DFT results

We ran r²SCAN on Sc₃AlN₂ (space group No. 63) (remark: the magnetic order is undecided) and found that its maximum on-site magnetic moment is 0.09 Bohr magnetons, its spontaneous magnetization is 0.06 T and its absolute value of the spin polarization at E_F is 17 %. We ran r²SCAN on a (112̄3)-oriented surface of Zr₃ON (space group No. 148) and found that its surface energy per unit area is 1.76 J m-2. When YCu₄Zn (space group No. 187) is calculated with r²SCAN, the electrical resistivity at 300 K is 16.6 μΩ-cm. We ran r²SCAN on ZrAl₃C₃ (space group No. 194) and found that its root-mean-square Fermi speed ⟨v_F²⟩^(1/2) is 7.67 10⁵ m/s, its ω_p (E ∥ a) is 5.15 eV, its intraband plasma frequency for b-axis polarisation is 5.15 eV and its c-axis plasma frequency is 1.00 eV. When a (101̄3)-oriented surface of Sc₂Pd₃Ga (space group No. 164) is calculated with r²SCAN, the surface energy per unit area is 1.26 J m-2. When YAP (YAlO₃) is calculated with G0W0 with spin-orbit coupling, the calculated VBM–CBM gap is 8.35 eV. We ran HSE06+D3 on As2S3 (space group Pnma) and found that its enthalpy of formation is -0.12 eV per atom. When As2S3 (α, orpiment, P21/c) is measured, the formation enthalpy is -85.8 kJ/mol (298.15 K). We ran r²SCAN on Mg₂Mn₆CN (space group No. 123) and found that its calculated VBM–CBM gap is 0.00 eV. We ran r²SCAN+D4 with independent particles and HSE06's gap on alpha-GeSe (gap: HSE06, wavelength: 589, thickness: 500) and found that its difference in optical absorption threshold between polarizations is 0.42 eV, its α(589 nm) is 7.26 per μm, its theoretical maximum solar cell efficiency for a film 500 nm thick is 20.1 % and its ε_∞ (IPA) is 11.86. We ran r²SCAN+U on Ni₁₅Ti₄O₂₄ (space group No. 164) and found that its mean free path at which the normalized cumulative κ_ph reaches 0.5 at room temperature in r²SCAN+U BTE calculations is 137.0 nm, its Γ_4ph/Γ_total of heat-carrying phonons at room temperature (r2SCAN+U, BTE) is 3.1 % and its Δκ_lat/κ_lat on full isotopic enrichment of every element (r2SCAN+U, 300 K) is 2.5 %. We ran r²SCAN on a (101̄)-oriented surface of WGeAs (space group No. 12) and found that its work function Φ is 4.72 eV. We ran r²SCAN on Zr₄GaC₂ (space group No. 63) and found that its spectral width of the hyperbolic region is 0.00 eV, its C* (CIE L*C*h) is 2, its L* is 71, its a* value is 0.00, its b* color value (+ yellow, − blue) is -2 and its lowest principal plasma energy is 2.46 eV. We ran r²SCAN+U with the gap of HSE06, with independent particles on Fe₄Ti₂O₉ (space group No. 1) and found that its film k at 365 nm is 0.39 and its film n at 365 nm is 2.81. We ran r²SCAN+rVV10 on a (110)-oriented surface of Hf₂NbIn (space group No. 63) and found that its work function Φ is 4.14 eV. When Ca3Al2O6 (space group I4/mmm) is calculated with PBE0, the calculated E_g (direct) is 5.15 eV, the crystal density is 3.56 g cm⁻³ and the energy above the convex hull of competing phases is 52 meV per atom. In the lab, Ca3Al2O6 (β, Pa-3) shows a density of 3.04 g/cm³. When ZnCrO₄ (space group No. 63) is calculated with r²SCAN+rVV10, the crystal density is 4.29 g cm⁻³, the energy above the convex hull of competing phases is -58 meV per atom and the E_coh is 4.61 eV per atom.